Calculations on O4TiW (I-4m2) (pressure: 5 GPa) with LDA yield a density of states within about 0.2 eV of the Fermi level of 0.279 states/eV per atom.
Calculations on Pb2NbTiO6 (Pmm2) with r²SCAN yield a density of states within about 0.2 eV of the Fermi level of 0.256 states/eV per atom.
With PBEsol, we obtain for CrNiTe2 (P-3m1) a density of states within about 0.2 eV of the Fermi level of 0.649 states/eV per atom, a mean Fermi velocity of 3.908 10⁵ m/s, a spin polarisation near the Fermi level of 34.86 % and a largest spin moment on one atom of 2.811 μB.
Calculations on B2 AuZn (shear strain of +4.5% between the [001] and [110] directions) with r²SCAN yield a density of states within about 0.2 eV of the Fermi level of 0.226 states/eV per atom, a mean Fermi velocity of 15.71 10⁵ m/s, an energy relative to the unstrained cell of 5.916 meV/atom and a shear stress of 2.520 GPa.